DFT results

Au<sub>8</sub>Sb (I4/mmm), (100) face, 8.9 Å slab / DFT (r2SCAN) / mean distance to the nearest neighbour: 2.784 Å / distance between the film's outermost nuclei: 7.147 Å / shortest distance between two atoms: 2.740 Å
ZrIr<sub>2</sub>Si, (001) film, ca. 10 Å thick, in the ordered crystal's own setting, outermost Ir sites occupied by Co / DFT (PBEsol) / mean distance to the nearest neighbour: 2.396 Å / height between the outermost atoms: 9.231 Å / distance from a replaced site to the nearest atom of the rest of the film: 2.201 Å
Sc<sub>4</sub>PdAg<sub>3</sub> (P4/mmm), (110) face, 11.8 Å slab / DFT (r2SCAN) / mean distance to the nearest neighbour: 2.831 Å / distance between the film's outermost nuclei: 9.605 Å / shortest distance between two atoms: 2.664 Å
L21 InAg2Er, (110) slab, 4.9 Å thick film / DFT (PBEsol) / mean distance to the nearest neighbour: 2.892 Å / distance between the film's outermost nuclei: 2.803 Å / shortest distance between two atoms: 2.861 Å
LiYCu<sub>2</sub>P<sub>2</sub> (P-3m1), (10-10) face, 3.4 Å slab / DFT (r2SCAN) / mean distance to the nearest neighbour: 2.345 Å / distance between the film's outermost nuclei: 2.222 Å / shortest distance between two atoms: 2.233 Å
Hf<sub>3</sub>Ti<sub>2</sub>S<sub>4</sub>Se<sub>6</sub> (Cm), sheet, 2-layer / r2SCAN+D3(BJ) / mean distance to the nearest neighbour: 2.530 Å / height between the outermost atoms: 9.305 Å / mean spacing of the layers: 6.037 Å
ScAl2Si2 (P-3m1), (0001) surface, 18.5 Å film / DFT (r2SCAN) / mean distance to the nearest neighbour: 2.524 Å / distance between the film's outermost nuclei: 16.79 Å / shortest distance between two atoms: 2.405 Å
AlB2-type hafnium diboride, (11-20) face, 7.8 Å slab / DFT (r2SCAN) / mean distance to the nearest neighbour: 2.003 Å / distance between the film's outermost nuclei: 6.406 Å / shortest distance between two atoms: 1.734 Å
Nb<sub>2</sub>CSi (P6<sub>3</sub>/mmc), (11-20) face, 4.8 Å slab / DFT (r2SCAN) / mean distance to the nearest neighbour: 2.225 Å / distance between the film's outermost nuclei: 3.375 Å / shortest distance between two atoms: 2.069 Å
V<sub>5</sub>Mo<sub>7</sub> (C2/m), (100) face, 19.4 Å slab / DFT (r2SCAN) / mean distance to the nearest neighbour: 2.618 Å / distance between the film's outermost nuclei: 17.30 Å / shortest distance between two atoms: 2.544 Å
BaMgO<sub>2</sub> (Pnma), (001) face, 6.0 Å slab / DFT (PBEsol) / mean distance to the nearest neighbour: 2.078 Å / distance between the film's outermost nuclei: 4.122 Å / shortest distance between two atoms: 1.899 Å
AsP3 (Pm), sheet, 4 layers / r2SCAN+D3(BJ) / mean distance to the nearest neighbour: 2.278 Å / height between the outermost atoms: 13.57 Å
zirconium diselenide (R-3m), sheet, 3-layer / HSE06+D3 / mean distance to the nearest neighbour: 2.683 Å / height between the outermost atoms: 15.99 Å / mean spacing of the layers: 6.430 Å
Ga<sub>5</sub>Ge (Cmmm), (010) face, 17.9 Å slab / DFT (r2SCAN) / mean distance to the nearest neighbour: 2.750 Å / distance between the film's outermost nuclei: 15.79 Å / shortest distance between two atoms: 2.730 Å
ZrPdSb (Pnma), (001) surface, 15.8 Å film / DFT (r2SCAN) / mean distance to the nearest neighbour: 2.739 Å / distance between the film's outermost nuclei: 14.49 Å / shortest distance between two atoms: 2.645 Å
B19 WIr, (110) face, 5.9 Å slab / DFT (r2SCAN) / mean distance to the nearest neighbour: 2.558 Å / distance between the film's outermost nuclei: 4.469 Å / shortest distance between two atoms: 2.497 Å
Mg<sub>2</sub>Zn<sub>3</sub>SSe<sub>4</sub> (Imm2), (010) face, 8.1 Å slab / hybrid DFT (HSE06) / mean distance to the nearest neighbour: 2.420 Å / distance between the film's outermost nuclei: 6.523 Å / shortest distance between two atoms: 2.306 Å
TiCoAl (I4mm), (100) surface, 4.2 Å film / DFT (r2SCAN) / mean distance to the nearest neighbour: 2.440 Å / distance between the film's outermost nuclei: 2.862 Å / shortest distance between two atoms: 2.384 Å
Nb8Ni (I4/mmm), (100) surface, 9.6 Å film / DFT (r2SCAN) / mean distance to the nearest neighbour: 2.640 Å / distance between the film's outermost nuclei: 7.796 Å / shortest distance between two atoms: 2.358 Å
BaAuAl<sub>2</sub>Ge (I4mm), (100) face, 11.1 Å slab / DFT (r2SCAN) / mean distance to the nearest neighbour: 2.749 Å / distance between the film's outermost nuclei: 9.208 Å / shortest distance between two atoms: 2.530 Å
InGa<sub>2</sub>As<sub>2</sub>Sb (Cm), (010) face, 10.5 Å slab / hybrid DFT (HSE06) / mean distance to the nearest neighbour: 2.514 Å / distance between the film's outermost nuclei: 9.119 Å / shortest distance between two atoms: 2.425 Å
MnFe<sub>3</sub>Ni (R3m), (11-20) face, 6.1 Å slab / DFT (PBEsol) (remark: doubtful) / mean distance to the nearest neighbour: 2.378 Å / distance between the film's outermost nuclei: 5.087 Å / shortest distance between two atoms: 2.349 Å
Au8CuGe2 (C2/m), (010) surface, 5.3 Å film / DFT (PBEsol) / mean distance to the nearest neighbour: 2.637 Å / distance between the film's outermost nuclei: 4.016 Å / shortest distance between two atoms: 2.466 Å
LiBiF4 (I41/a), (101) surface, 4.8 Å film / hybrid DFT (HSE06) / mean distance to the nearest neighbour: 1.933 Å / distance between the film's outermost nuclei: 3.877 Å / shortest distance between two atoms: 1.822 Å